W2Nb2O11 in No. 166 was studied in rVV10, where its elastic stiffness coefficient c33 equals 39.81 GPa, its elastic stiffness coefficient c44 equals 18.69 GPa and its Poisson's ratio from the Hill-averaged bulk and shear moduli equals 0.300.
Within DFT-r2SCAN, Sc4CS3 in No. 139 is found to have an elastic stiffness coefficient c33 of 221.4 GPa, an elastic stiffness coefficient c44 of 65.57 GPa, a Poisson's ratio from the Hill-averaged bulk and shear moduli of 0.207, a vL (polycrystal) of 7.796 km/s, a transverse sound velocity vt of the polycrystalline aggregate of 4.739 km/s and a Debye temperature ΘD from the average sound velocity of 610.8 K.
Within DFT-PBEsol, Al9Ag2Ti in No. 123 is found to have an elastic stiffness coefficient c33 of 171.2 GPa, an elastic stiffness coefficient c44 of 33.81 GPa and a Poisson's ratio from the Hill-averaged bulk and shear moduli of 0.300.
WZnAl2 in I-4m2 was studied in DFT-PBEsol, where its elastic stiffness coefficient c33 equals 308.6 GPa, its elastic stiffness coefficient c44 equals 112.7 GPa, its Poisson's ratio from the Hill-averaged bulk and shear moduli equals 0.219, its vL (polycrystal) equals 5.912 km/s, its transverse sound velocity vt of the polycrystalline aggregate equals 3.547 km/s and its Debye temperature ΘD from the average sound velocity equals 480.1 K.
Be6NiZn in R-3m was studied in DFT-PBEsol, where its elastic stiffness coefficient c33 equals 327.5 GPa, its elastic stiffness coefficient c44 equals 73.55 GPa, its Poisson's ratio from the Hill-averaged bulk and shear moduli equals 0.261, its vL (polycrystal) equals 7.641 km/s, its transverse sound velocity vt of the polycrystalline aggregate equals 4.346 km/s and its Debye temperature ΘD from the average sound velocity equals 697.0 K.
Within DFT-PBEsol, PbHgMgSiP4 in No. 82 is found to have an elastic stiffness coefficient c33 of 93.08 GPa, an elastic stiffness coefficient c44 of 37.41 GPa, a Γ-point frequency of the computational cell's topmost phonon branch of 455.8 cm-1, an energy relative to the composition-weighted average of MgHgSi2P4 and MgHgPb2P4 in their I-4 forms of 3.143 meV per atom, a Poisson's ratio from the Hill-averaged bulk and shear moduli of 0.310 and a vL (polycrystal) of 4.483 km/s.
Within DFT-PBEsol, GaNaSi in No. 194 is found to have an elastic stiffness coefficient c33 of 35.75 GPa, an elastic stiffness coefficient c44 of 11.24 GPa, a Poisson's ratio from the Hill-averaged bulk and shear moduli of 0.222, a vL (polycrystal) of 4.977 km/s, a transverse sound velocity vt of the polycrystalline aggregate of 2.976 km/s and a Debye temperature ΘD from the average sound velocity of 348.1 K.
Within DFT-PBEsol, K6O2Se in No. 162 is found to have an elastic stiffness coefficient c33 of 21.17 GPa, an elastic stiffness coefficient c44 of 9.39 GPa, a Poisson's ratio from the Hill-averaged bulk and shear moduli of 0.310, a vL (polycrystal) of 3.582 km/s, a transverse sound velocity vt of the polycrystalline aggregate of 1.880 km/s and a Debye temperature ΘD from the average sound velocity of 198.6 K.
Cr3Si4 in No. 139 was studied in DFT-PBEsol, where its elastic stiffness coefficient c33 equals 441.9 GPa, its elastic stiffness coefficient c44 equals 215.0 GPa, its Poisson's ratio from the Hill-averaged bulk and shear moduli equals 0.201, its vL (polycrystal) equals 8.894 km/s, its transverse sound velocity vt of the polycrystalline aggregate equals 5.443 km/s and its Debye temperature ΘD from the average sound velocity equals 791.3 K.
Within DFT-PBEsol, Ga2AgSc2 in No. 127 is found to have an elastic stiffness coefficient c33 of 119.2 GPa, an elastic stiffness coefficient c44 of 74.93 GPa, a Poisson's ratio from the Hill-averaged bulk and shear moduli of 0.247, a vL (polycrystal) of 5.229 km/s, a transverse sound velocity vt of the polycrystalline aggregate of 3.030 km/s and a Debye temperature ΘD from the average sound velocity of 379.6 K.
Within DFT-PBEsol, Ga3RhSc2 in No. 194 is found to have an elastic stiffness coefficient c33 of 253.7 GPa, an elastic stiffness coefficient c44 of 97.40 GPa, a Poisson's ratio from the Hill-averaged bulk and shear moduli of 0.232, a vL (polycrystal) of 5.801 km/s, a transverse sound velocity vt of the polycrystalline aggregate of 3.427 km/s and a Debye temperature ΘD from the average sound velocity of 445.5 K.
Within DFT-PBEsol, BiY4Mg3 in No. 166 is found to have an elastic stiffness coefficient c33 of 109.3 GPa, an elastic stiffness coefficient c44 of 20.68 GPa, a Poisson's ratio from the Hill-averaged bulk and shear moduli of 0.294, a vL (polycrystal) of 3.994 km/s, a transverse sound velocity vt of the polycrystalline aggregate of 2.156 km/s and a Debye temperature ΘD from the average sound velocity of 240.3 K.
Al3Rh2Nb in No. 123 was studied in DFT-PBEsol, where its elastic stiffness coefficient c33 equals 249.9 GPa, its elastic stiffness coefficient c44 equals 124.5 GPa, its Poisson's ratio from the Hill-averaged bulk and shear moduli equals 0.285, its vL (polycrystal) equals 6.474 km/s, its transverse sound velocity vt of the polycrystalline aggregate equals 3.548 km/s and its Debye temperature ΘD from the average sound velocity equals 486.2 K.
Within DFT-PBEsol, Ir3VTi2 in No. 123 is found to have an elastic stiffness coefficient c33 of 393.7 GPa, an elastic stiffness coefficient c44 of 89.11 GPa, a Poisson's ratio from the Hill-averaged bulk and shear moduli of 0.343, a vL (polycrystal) of 5.256 km/s, a transverse sound velocity vt of the polycrystalline aggregate of 2.567 km/s and a Debye temperature ΘD from the average sound velocity of 354.3 K.
Within DFT-PBEsol, Au4RuSc5 in No. 123 is found to have an elastic stiffness coefficient c33 of 154.2 GPa, an elastic stiffness coefficient c44 of 50.94 GPa and a Poisson's ratio from the Hill-averaged bulk and shear moduli of 0.352.
Within DFT-PBEsol, Pt2RuNb in No. 123 is found to have an elastic stiffness coefficient c33 of 458.8 GPa, an elastic stiffness coefficient c44 of 191.6 GPa and a Poisson's ratio from the Hill-averaged bulk and shear moduli of 0.273.
Ru2SrGeP in No. 107 was studied in DFT-PBEsol, where its elastic stiffness coefficient c33 equals 100.9 GPa, its elastic stiffness coefficient c44 equals 68.50 GPa and its Poisson's ratio from the Hill-averaged bulk and shear moduli equals 0.210.
Within DFT-PBEsol, HfSc2B6 in No. 191 is found to have an elastic stiffness coefficient c33 of 427.7 GPa, an elastic stiffness coefficient c44 of 226.2 GPa, a Poisson's ratio from the Hill-averaged bulk and shear moduli of 0.117, a vL (polycrystal) of 9.126 km/s, a transverse sound velocity vt of the polycrystalline aggregate of 6.012 km/s and a Debye temperature ΘD from the average sound velocity of 916.5 K.
Within DFT-PBEsol, Nb3ZrC2N2 in No. 123 is found to have an elastic stiffness coefficient c33 of 614.6 GPa, an elastic stiffness coefficient c44 of 144.4 GPa, a Poisson's ratio from the Hill-averaged bulk and shear moduli of 0.247, a vL (polycrystal) of 8.371 km/s, a transverse sound velocity vt of the polycrystalline aggregate of 4.855 km/s and a Debye temperature ΘD from the average sound velocity of 719.4 K.
Within DFT-PBEsol, Al5Ni2CoRu2 in No. 123 is found to have an elastic stiffness coefficient c33 of 332.5 GPa, an elastic stiffness coefficient c44 of 122.3 GPa, a maximum local spin moment of 0.439 μB, a Poisson's ratio from the Hill-averaged bulk and shear moduli of 0.267, a vL (polycrystal) of 6.921 km/s and a transverse sound velocity vt of the polycrystalline aggregate of 3.903 km/s.
Sn2In3RhSc3 in No. 189 was studied in DFT-PBEsol, where its elastic stiffness coefficient c33 equals 125.0 GPa, its elastic stiffness coefficient c44 equals 55.74 GPa, its Poisson's ratio from the Hill-averaged bulk and shear moduli equals 0.277, its vL (polycrystal) equals 4.501 km/s, its transverse sound velocity vt of the polycrystalline aggregate equals 2.499 km/s and its Debye temperature ΘD from the average sound velocity equals 298.9 K.
Within DFT-HSE06, Sc3RuGa2Al3 in P-62m is found to have an elastic stiffness coefficient c33 of 190.8 GPa, an elastic stiffness coefficient c44 of 90.43 GPa, a Poisson's ratio from the Hill-averaged bulk and shear moduli of 0.217, a vL (polycrystal) of 6.516 km/s, a transverse sound velocity vt of the polycrystalline aggregate of 3.916 km/s and a Debye temperature ΘD from the average sound velocity of 495.4 K.
Within DFT-HSE06, Ni3Nb in No. 194 is found to have an elastic stiffness coefficient c33 of 389.1 GPa, an elastic stiffness coefficient c44 of 72.35 GPa, a Γ-point frequency of the computational cell's topmost phonon branch of 277.2 cm-1, a Poisson's ratio from the Hill-averaged bulk and shear moduli of 0.307, a vL (polycrystal) of 6.255 km/s and a transverse sound velocity vt of the polycrystalline aggregate of 3.300 km/s.
AlGa2N2P in No. 186 was studied in DFT-PBEsol, where its elastic stiffness coefficient c33 equals 279.2 GPa, its elastic stiffness coefficient c44 equals 61.59 GPa, its Poisson's ratio from the Hill-averaged bulk and shear moduli equals 0.278 and its Vickers hardness HV from an empirical formula equals 10.67 GPa.